First-principles data

When monoclinic RhSbSe2 [P21/c, monoclinic] is calculated with a learned potential, on a structure that the potential relaxed and DFT didn't, the V_MLIP (MLIP-relaxed geometry, not DFT-relaxed) is 21.88 Å³/atom, the formation energy from a machine-learning potential on its own relaxed structure without DFT relaxation is -0.440 eV/atom and the machine-learned force field energy above the hull of competing phases (MLFF-optimised geometry, not optimised by DFT) is 109 meV per atom.
When tetragonal Co4Ge [I4/m, tetragonal] is calculated with a learned potential, on a structure that the potential relaxed and DFT didn't, the V_MLIP (MLIP-relaxed geometry, not DFT-relaxed) is 11.15 Å³/atom, the formation energy from a machine-learning potential on its own relaxed structure without DFT relaxation is -0.069 eV/atom and the machine-learned force field energy above the hull of competing phases (MLFF-optimised geometry, not optimised by DFT) is 36 meV per atom.
When Sr2CuS3O12 [P21/c] is calculated with a learned potential, on a structure that the potential relaxed and DFT didn't, the V_MLIP (MLIP-relaxed geometry, not DFT-relaxed) is 12.85 Å³/atom, the formation energy from a machine-learning potential on its own relaxed structure without DFT relaxation is -2.107 eV/atom and the machine-learned force field energy above the hull of competing phases (MLFF-optimised geometry, not optimised by DFT) is 44 meV per atom.
We ran a learned potential, on a structure that the potential relaxed and DFT didn't on cubic MoO6Te [Pn-3, cubic] and found that its V_MLIP (MLIP-relaxed geometry, not DFT-relaxed) is 12.10 Å³/atom, its formation energy from a machine-learning potential on its own relaxed structure without DFT relaxation is -1.371 eV/atom and its machine-learned force field energy above the hull of competing phases (MLFF-optimised geometry, not optimised by DFT) is 103 meV per atom.
We ran a learned potential, on a structure that the potential relaxed and DFT didn't on CoPd3S [R-3c] and found that its V_MLIP (MLIP-relaxed geometry, not DFT-relaxed) is 13.60 Å³/atom, its formation energy from a machine-learning potential on its own relaxed structure without DFT relaxation is -0.161 eV/atom and its machine-learned force field energy above the hull of competing phases (MLFF-optimised geometry, not optimised by DFT) is 79 meV per atom.
We ran a learned potential, on a structure that the potential relaxed and DFT didn't on orthorhombic LiBC (lithium borocarbide) [Cmcm, orthorhombic] and found that its V_MLIP (MLIP-relaxed geometry, not DFT-relaxed) is 7.65 Å³/atom, its formation energy from a machine-learning potential on its own relaxed structure without DFT relaxation is -0.363 eV/atom and its machine-learned force field energy above the hull of competing phases (MLFF-optimised geometry, not optimised by DFT) is 106 meV per atom.
We ran a learned potential, on a structure that the potential relaxed and DFT didn't on tetragonal BeCSr [P42/mmc, tetragonal] and found that its V_MLIP (MLIP-relaxed geometry, not DFT-relaxed) is 16.78 Å³/atom, its formation energy from a machine-learning potential on its own relaxed structure without DFT relaxation is 0.190 eV/atom and its machine-learned force field energy above the hull of competing phases (MLFF-optimised geometry, not optimised by DFT) is 410 meV per atom.
When orthorhombic BCo2Ta [Cmcm, orthorhombic] is calculated with a learned potential, on a structure that the potential relaxed and DFT didn't, the V_MLIP (MLIP-relaxed geometry, not DFT-relaxed) is 10.62 Å³/atom, the formation energy from a machine-learning potential on its own relaxed structure without DFT relaxation is -0.464 eV/atom and the machine-learned force field energy above the hull of competing phases (MLFF-optimised geometry, not optimised by DFT) is -4 meV per atom.
We ran a learned potential, on a structure that the potential relaxed and DFT didn't on HgCd3Si4Sb8 [P-4] and found that its V_MLIP (MLIP-relaxed geometry, not DFT-relaxed) is 29.29 Å³/atom, its formation energy from a machine-learning potential on its own relaxed structure without DFT relaxation is 0.061 eV/atom and its machine-learned force field energy above the hull of competing phases (MLFF-optimised geometry, not optimised by DFT) is 89 meV per atom.
When SiB2O5 [P21] is calculated with a learned potential, on a structure that the potential relaxed and DFT didn't, the V_MLIP (MLIP-relaxed geometry, not DFT-relaxed) is 11.66 Å³/atom, the formation energy from a machine-learning potential on its own relaxed structure without DFT relaxation is -2.789 eV/atom and the machine-learned force field energy above the hull of competing phases (MLFF-optimised geometry, not optimised by DFT) is 86 meV per atom.
We ran a learned potential, on a structure that the potential relaxed and DFT didn't on TiNbWAu [P4/nmm] and found that its V_MLIP (MLIP-relaxed geometry, not DFT-relaxed) is 16.59 Å³/atom, its formation energy from a machine-learning potential on its own relaxed structure without DFT relaxation is -0.159 eV/atom and its machine-learned force field energy above the hull of competing phases (MLFF-optimised geometry, not optimised by DFT) is 90 meV per atom.
We ran a learned potential, on a structure that the potential relaxed and DFT didn't on AgFeSeO4 [P63] and found that its V_MLIP (MLIP-relaxed geometry, not DFT-relaxed) is 14.98 Å³/atom, its formation energy from a machine-learning potential on its own relaxed structure without DFT relaxation is -0.946 eV/atom and its machine-learned force field energy above the hull of competing phases (MLFF-optimised geometry, not optimised by DFT) is 148 meV per atom.
When Li2Cr3NbO8 [Cc] is calculated with a learned potential, on a structure that the potential relaxed and DFT didn't, the V_MLIP (MLIP-relaxed geometry, not DFT-relaxed) is 10.04 Å³/atom, the formation energy from a machine-learning potential on its own relaxed structure without DFT relaxation is -2.463 eV/atom and the machine-learned force field energy above the hull of competing phases (MLFF-optimised geometry, not optimised by DFT) is 49 meV per atom.
We ran a learned potential, on a structure that the potential relaxed and DFT didn't on monoclinic AuS3Tl2Y [C2/c, monoclinic] and found that its V_MLIP (MLIP-relaxed geometry, not DFT-relaxed) is 25.52 Å³/atom, its formation energy from a machine-learning potential on its own relaxed structure without DFT relaxation is -0.995 eV/atom and its machine-learned force field energy above the hull of competing phases (MLFF-optimised geometry, not optimised by DFT) is 59 meV per atom.
When trigonal O9Sc4Sr3 [P312, trigonal] is calculated with a learned potential, on a structure that the potential relaxed and DFT didn't, the V_MLIP (MLIP-relaxed geometry, not DFT-relaxed) is 13.80 Å³/atom, the formation energy from a machine-learning potential on its own relaxed structure without DFT relaxation is -3.548 eV/atom and the machine-learned force field energy above the hull of competing phases (MLFF-optimised geometry, not optimised by DFT) is 128 meV per atom.
We ran a learned potential, on a structure that the potential relaxed and DFT didn't on tetragonal RuSb2Y [P4/nmm, tetragonal] and found that its V_MLIP (MLIP-relaxed geometry, not DFT-relaxed) is 22.31 Å³/atom, its formation energy from a machine-learning potential on its own relaxed structure without DFT relaxation is -0.739 eV/atom and its machine-learned force field energy above the hull of competing phases (MLFF-optimised geometry, not optimised by DFT) is 64 meV per atom.
We ran a learned potential, on a structure that the potential relaxed and DFT didn't on monoclinic H11Sr2Ta4 [Cm, monoclinic] and found that its V_MLIP (MLIP-relaxed geometry, not DFT-relaxed) is 10.31 Å³/atom, its formation energy from a machine-learning potential on its own relaxed structure without DFT relaxation is -0.288 eV/atom and its machine-learned force field energy above the hull of competing phases (MLFF-optimised geometry, not optimised by DFT) is 64 meV per atom.
When cubic Cr6MgN2Zn [Fm-3m, cubic] is calculated with a learned potential, on a structure that the potential relaxed and DFT didn't, the V_MLIP (MLIP-relaxed geometry, not DFT-relaxed) is 11.85 Å³/atom, the formation energy from a machine-learning potential on its own relaxed structure without DFT relaxation is -0.102 eV/atom and the machine-learned force field energy above the hull of competing phases (MLFF-optimised geometry, not optimised by DFT) is 193 meV per atom.
When Mn2Be15Al2 [P-6m2] is calculated with a learned potential, on a structure that the potential relaxed and DFT didn't, the V_MLIP (MLIP-relaxed geometry, not DFT-relaxed) is 8.85 Å³/atom, the formation energy from a machine-learning potential on its own relaxed structure without DFT relaxation is -0.097 eV/atom and the machine-learned force field energy above the hull of competing phases (MLFF-optimised geometry, not optimised by DFT) is 0.0 meV per atom.
When orthorhombic Co2TlY [Pmma, orthorhombic] is calculated with a learned potential, on a structure that the potential relaxed and DFT didn't, the V_MLIP (MLIP-relaxed geometry, not DFT-relaxed) is 18.03 Å³/atom, the formation energy from a machine-learning potential on its own relaxed structure without DFT relaxation is -0.224 eV/atom and the machine-learned force field energy above the hull of competing phases (MLFF-optimised geometry, not optimised by DFT) is 55 meV per atom.
We ran a learned potential, on a structure that the potential relaxed and DFT didn't on rhombohedral Ga5Mn3Y4 [R-3m, rhombohedral] and found that its V_MLIP (MLIP-relaxed geometry, not DFT-relaxed) is 19.38 Å³/atom, its formation energy from a machine-learning potential on its own relaxed structure without DFT relaxation is -0.423 eV/atom and its machine-learned force field energy above the hull of competing phases (MLFF-optimised geometry, not optimised by DFT) is 122 meV per atom.
When LiSi3BO8 [P1] is calculated with a learned potential, on a structure that the potential relaxed and DFT didn't, the V_MLIP (MLIP-relaxed geometry, not DFT-relaxed) is 11.30 Å³/atom, the formation energy from a machine-learning potential on its own relaxed structure without DFT relaxation is -2.994 eV/atom and the machine-learned force field energy above the hull of competing phases (MLFF-optimised geometry, not optimised by DFT) is 53 meV per atom.
When monoclinic Mo2O5 (molybdenum pentoxide) [C2/c, monoclinic] is calculated with a learned potential, on a structure that the potential relaxed and DFT didn't, the V_MLIP (MLIP-relaxed geometry, not DFT-relaxed) is 11.63 Å³/atom, the formation energy from a machine-learning potential on its own relaxed structure without DFT relaxation is -1.953 eV/atom and the machine-learned force field energy above the hull of competing phases (MLFF-optimised geometry, not optimised by DFT) is 36 meV per atom.
When orthorhombic Lu2TeO6 (lutetium tellurate) [P212121, orthorhombic] is calculated with a learned potential, on a structure that the potential relaxed and DFT didn't, the V_MLIP (MLIP-relaxed geometry, not DFT-relaxed) is 12.96 Å³/atom, the formation energy from a machine-learning potential on its own relaxed structure without DFT relaxation is -2.865 eV/atom and the machine-learned force field energy above the hull of competing phases (MLFF-optimised geometry, not optimised by DFT) is 12 meV per atom.